Calculated properties

Task: estimate the r2SCAN+rVV10 result for the GaN (0001) face bearing H₂O on one in four first-layer Ga atoms and OH on all the others, once it has adsorbed 7.6 HCl/nm² (1.05 nm² supercell) (remark: a rebuilt layer, which a real surface needn't reach; from a provisional projection; the polar slab has an unscreened field; the starting surface has a lower form).
Answer: ICOHP_avg,before of retained Ga–N back bonds for surface Ga that ends up bonded to 1 added Cl -5.71 eV and final-state average ICOHP of the unbroken back bonds to N of surface Ga atoms having 1 added Cl neighbors -5.59 eV